First-principles data

HSE gives a N3≡Ga• dangling bond near the SiO2/Al0.25Ga0.75N polar-face interfaces (0.6 Å into the Al0.25Ga0.75N from interface 1, the metal face, (0001), of Al0.25Ga0.75N against SiO2, total charge 0, reaction: among the atoms of Ga-H + NH3, a step that breaks Ga-H, Ga-O and N-H and forms Al-N, Al-H, Ga-O and H-H) (remark: one path at one site in one model; the H2 is bound to the site; not checked against measurements) an energy of the initial state with respect to a lone neutral passivated site and a free NH3 molecule of -1.58 eV and a FS energy vs. lone neutral passivated center and NH3(g) of -0.38 eV.
HSE predicts that a threefold-coordinated C atom (Si_3≡C•) near the interface of SiO2 on polar 4H-SiC faces (0.8 Å into the 4H-SiC from interface 2, the C face, (000-1), of 4H-SiC against SiO2, total charge 0, reaction: C-H + NH3 → C-NH2 + H2) (remark: one path at one site in one model; an end point may not be fully relaxed; not checked against measurements) has an energy of the initial state with respect to a lone neutral passivated site and a free NH3 molecule of 0.42 eV, an ETS − [E(neutral passivated site) + E(NH3, gas)] of 5.31 eV and a FS energy vs. lone neutral passivated center and NH3(g) of 2.11 eV.